Simulation summary

Task: estimate the rev-vdW-DF2 result for the reaction Rh(CH3C(O)CHC(CH2)O)(acac)2* → Rh(acac)2* + CH3C(O)CHC(CH2)O* on Rh(111) (acac: acetylacetonate) (remark: this method puts whole depositions too far uphill).
Answer: reaction energy relative to isolated adsorbed species, without coadsorbate interactions -0.39 eV

Q: What does r2SCAN+rVV10 give for t-phase Hf0.5Zr0.5O2 (P42/nmc) with 6.25% Sr (cation-site basis) and 3.12% compensating O vacancies (O-site basis) (epitaxial constraint: polar phase (001), biaxial strain -2%, orientation of lowest energy for this phase, 1 SQS, Hf15Zr15Sr2O62) (remark: this method missed its lab check; the tetragonal cell is distorted, and is tetragonal only on average)?
A: The ε_r^S (static, mean) is 29.2, the out-of-plane static permittivity at constant strain, with the four-fold axis perpendicular to the film is 27.2, the lowest principal clamped static permittivity ε^S is 23.8, the intermediate principal component of the static permittivity tensor (clamped) is 28.7 and the largest eigenvalue of the static dielectric tensor at fixed strain is 35.0.

Task: estimate the scalar-relativistic r2SCAN result for a free pair of neutral selenium and niobium atoms (lowest state found, head-on (180° c.m. scattering), c.m. energies) (remark: not checked against measurements).
Answer: distance of closest approach at 1 eV 1.767 angstrom, distance of closest approach at 3 eV 1.712 angstrom, distance of closest approach at 10 eV 1.584 angstrom, distance of closest approach at 30 eV 1.392 angstrom, distance of closest approach at 100 eV 1.124 angstrom and distance of closest approach at 300 eV 0.867 angstrom

Task: estimate the B2GP-PLYP-D3(BJ)//ωB97X-D3(BJ) result for gaseous SeF4 (name: selenium tetrafluoride).
Answer: AEA 2.35 eV